DFT results

We ran HSE06-D3(BJ)//r2SCAN+rVV10 on the etch step (*Ge)2(*GeH)Ge(OH) + HCl(g) → (*Ge)(*GeH)GeCl(OH) + *GeH (HCl breaking the Ge-Ge back bond) on Ge(100)-(2×1) fully covered by OH–Ge–Ge–H dimers, all oriented the same way within the row (Ge centre, initial d(Ge–O) = 1.80 Å, d(Ge–Ge) = 2.44, 2.45, 2.52 Å, breaking the bond initially 2.45 Å long, 1.28 nm² cell) (remark: not checked against measurements) and found that its E(product) − E(separated reactants) is -0.10 eV and its product energy relative to the separated reactants at the best site found is -0.17 eV.
When the reaction Si-O + H2 → Si-H + H-O of one molecule with one Si-O bond in non-crystalline ZrSiO4 (one reaction site chosen for a low transition state: 1.59 Å bond, attacked Si 4-fold coordinated by O, leaving O linked to 1 Si and 1 Zr at 126° from the bond) is calculated with r2SCAN on r2SCAN+rVV10 geometries (remark: the same calculation in r2SCAN+rVV10 missed its lab check on reaction energies; a learned potential made the glass; other bonds change too; the search is unsure in glasses with a metal; the attacked bond doesn't fully break), the E(product) − E(empty glass) − E(free molecule) is 1.22 eV.
We ran r2SCAN+rVV10//rev-vdW-DF2 on the reaction WOF* → WF* + O* on Si-terminated tetragonal WSi2(112) precovered with 9.6 F per nm² (1.24 nm² cell) (remark: this method puts whole depositions too far uphill; the surface itself rearranges; the layer rearranges into a higher form than its reference, and a lower one may exist; may include a further rebuilding of the surface) and found that its reaction energy relative to isolated adsorbed species, without coadsorbate interactions is -0.14 eV.
When the decomposition of surface-bound CH2NH2 to surface-bound CH2 and NH2 on aluminum-terminated NiAl(100) is calculated with rev-vdW-DF2 (remark: not checked against measurements), the reaction energy relative to isolated adsorbed species, without coadsorbate interactions is -1.21 eV.
We ran HSE06-D3(BJ)//r2SCAN+rVV10 on the etch step F(g) → F (on its neighbour Si), with the surface's Si-Si parted (the first reaction of F• near the Si-Si back bond of (*Ge)(*Si)SiF2; once the site has reacted with 1 F2; Ge in place of one of the site's Si neighbours) on Si(100)(2×1)-F, one F atop each dimer atom (surface unit cell of 1.18 nm²) (remark: not checked against measurements) and found that its E(product) − E(separated reactants) is -2.90 eV.
We ran RPBE//rev-vdW-DF2 on the reaction Ni(iPr-amd)* → Ni(CH3CH(CH2)NC(CH3)NCH(CH3)CH3)* + H* on Ni/Si-terminated NiSi(010) (axes b < a < c) (iPr-amd: N,N'-diisopropylacetamidinate) (remark: this method puts whole depositions too far uphill; may include a sideways shift of the top layer, which this method favours) and found that its reaction energy relative to isolated adsorbed species, without coadsorbate interactions is -0.09 eV.
When the surface reaction CCCHC(C)O* → CCCHCC* + O* over θ-CuAl2(101) (Al/Cu termination) is calculated with rev-vdW-DF2 (remark: not checked against measurements), the reaction energy relative to isolated adsorbed species, without coadsorbate interactions is -0.78 eV.
When dissociation of adsorbed AlH2F into AlH2* and F* on Al-terminated ZrAl3(110) (D0₂₃ structure) is calculated with r2SCAN+rVV10//rev-vdW-DF2 (remark: this method puts whole depositions too far uphill), the reaction energy relative to isolated adsorbed species, without coadsorbate interactions is 0.26 eV.
We ran RPBE//rev-vdW-DF2 on the reaction SiH3CH3* → SiH2CH3* + H* on Si-terminated TaSi2(10-12) precovered with 6.5 I per nm² (1.53 nm² cell) (remark: not checked against measurements; the surface itself rearranges; an adsorbed state may be short-lived; the search may have missed a lower arrangement of the layer) and found that its reaction energy relative to isolated adsorbed species, without coadsorbate interactions is 1.61 eV.
When the reaction MoI* → Mo* + I* on Mo/Si-terminated tetragonal MoSi2(110) is calculated with RPBE//rev-vdW-DF2 (remark: this method puts whole depositions too far uphill), the reaction energy relative to isolated adsorbed species, without coadsorbate interactions is 0.57 eV.
We ran RPBE//rev-vdW-DF2 on HCOOH* → CHOH* + O* on Ir(211) precovered with 12.8 F/nm² (1.09 nm² surface supercell) (remark: not checked against measurements; the layer rearranges into a higher form than its reference, and a lower one may exist) and found that its reaction energy relative to isolated adsorbed species, without coadsorbate interactions is 0.68 eV.
When AlH2I(ads) → AlHI(ads) + H(ads) on Al-terminated Ni2Al3(10-11) is calculated with optB88-vdW//rev-vdW-DF2 (remark: this method puts whole depositions too far uphill), the reaction energy relative to isolated adsorbed species, without coadsorbate interactions is 0.13 eV.
We ran rev-vdW-DF2//r2SCAN+rVV10 on the reaction N-H* + N-Mg(C5H5)* → (N)2Mg* + CpH (later ligand exchange; following N-H* + MgCp2 → N-Mg(C5H5)* + CpH; the grafted Mg is bonded to one N and two NH2 of the surface) on β-Si3N4(0001) terminated with 6.0 NH2 and 6.0 NH groups per nm² (1.50 nm² surface cell) (remark: not checked against measurements) and found that its reaction energy ΔE with the products at infinite separation is 1.63 eV, its reaction energy to the adsorbed products, before desorption is 1.11 eV and its ΔE for desorption of the volatile product is 0.52 eV.
We ran RPBE//r2SCAN+rVV10 on the reaction Se (adatom) + Si (top layer) → Se (top layer) + Si (adatom) (an adatom's exchange into the top layer) on clean Si0.75Ge0.25(001)-2×1, strained to the lattice of Si (−1.0%) (2.36 nm² cell) (remark: not checked against measurements; a bare dimer is flat rather than buckled in some state; one random arrangement of the alloy) and found that its net energy change on reaction, ΔE is 0.34 eV.
We ran r2SCAN+rVV10//rev-vdW-DF2 on the reaction Ta(CH3NCH2)(N(CH3)2)4* → Ta(N(CH3)2)4* + CH3NCH2* on N-terminated ε-TaN(10-11) (remark: this method puts whole depositions too far uphill) and found that its reaction energy relative to isolated adsorbed species, without coadsorbate interactions is -2.36 eV.
We ran rev-vdW-DF2 on splitting of CH2C(C)CH* into CH2CC* + CH* on the mixed aluminum/ruthenium-terminated RuAl(110) surface (remark: not checked against measurements) and found that its reaction energy relative to isolated adsorbed species, without coadsorbate interactions is -0.52 eV.
When the reaction Si-CH3 + HBr → Si-Br + CH4 of one molecule with one Si-CH3 bond in organosilicate glass (SiCOH) with one methyl group to three Si (modelled as Si30C10O55H30) (at one 1.83 Å bond picked as typical, with the attacked Si bonded to 3 O and 1 C, and the leaving C to 3 H and 1 Si at angles of 110°, 111° and 111° to the bond) is calculated with rev-vdW-DF2 on r2SCAN+rVV10 geometries (remark: the same calculation in r2SCAN+rVV10 missed its lab check on reaction energies; the glass is a bond-switching model), the ΔE_rxn (vs. free molecule + empty glass, by-product removed to the gas phase, negative = favourable) is -0.88 eV.
We ran PBE0-D3(BJ) on r2SCAN+rVV10 geometries on the reaction Na-O + NH3 → Na-NH2 + H-O of one molecule with one Na-O bond in amorphous Na2Si2O5 (lowest found in a search over such bonds) (remark: the same calculation in r2SCAN+rVV10 missed its lab check on reaction energies; a learned potential made the glass; the search is unsure in glasses with a metal; includes a lasting rearrangement of the glass) and found that its E(product) − E(empty glass) − E(free molecule) is 0.17 eV.
When the etch step *Ti + *OH + HF(g) + HF(g) → *Ti-F + HF(g) + H2O(g) (HF turning OH into H2O, with a second HF as the proton's relay, with its F going to Ti) on hydroxylated tetragonal SrTiO3(001), SrO-ended, with 3.3 OH that bridge two Sr and 3.3 lattice OH per nm² (1.21 nm² cell) is calculated with r2SCAN+rVV10 (remark: not checked against measurements; the surface is metastable, as it has a lower form), the overall reaction energy, separated reactants to separated products is -0.31 eV.
When the reaction Pt(CH3)2(cod)* + H* → Pt(CH3)(cod)* + CH4* on Pt(111) (cod: 1,5-cyclooctadiene) is calculated with rev-vdW-DF2 (remark: this method puts whole depositions too far uphill), the reaction energy relative to isolated adsorbed species, without coadsorbate interactions is -0.48 eV.
When the reaction Zn-O + HBr → Zn-Br + H-O of one molecule with one Zn-O bond in amorphous InGaZnO4 (lowest found in a search over such bonds) is calculated with r2SCAN+rVV10 (remark: this method missed its lab check on reaction energies; a learned potential made the glass; the search is unsure in glasses with a metal; the attacked bond doesn't fully break), the E(product) − E(empty glass) − E(free molecule) is -0.96 eV.
We ran optB88-vdW//rev-vdW-DF2 on SiH2I2* → SiHI2* + H* over Si-terminated NiSi2(111) in the presence of 1.7 PF3 per nm² (1.15 nm² surface supercell) (remark: not checked against measurements; an adsorbed state may be short-lived) and found that its reaction energy relative to isolated adsorbed species, without coadsorbate interactions is -1.01 eV.
We ran optB88-vdW//rev-vdW-DF2 on the reaction TaCl* → Ta* + Cl* on Al-terminated Al3Ta(110) precovered with 17.2 Al per nm² (1.4 nm² cell) (remark: this method puts whole depositions too far uphill; the surface itself rearranges; an adsorbed state may be short-lived) and found that its reaction energy relative to isolated adsorbed species, without coadsorbate interactions is 1.24 eV.
When the etch step *GeF + HF(g) → *GeF-F + H (on 1 O) (HF splitting its H-F bond; once the site has reacted with 1 HF) on bare GeO2 rutile (110) (1.07 nm² supercell) is calculated with r2SCAN+rVV10 (remark: not checked against measurements; other bonds change too; sensitive to the slab's thickness), the E(product) − E(separated reactants) is 0.12 eV.